First-principles data

With ωB97X-D3(BJ), we obtain for gaseous AsBr2 (name: arsenic dibromide) a distance between the central As atom and a coordinating Br atom of 2.301 Å and a Br-As-Br bond angle of 100 °.

With PBE0-D3(BJ), we obtain for gaseous AsBr a R(As-Br), central atom-ligand of 2.292 Å, a q_IAO of the central As of 0.15 e and a Bader charge of the central As atom of 0.37 e.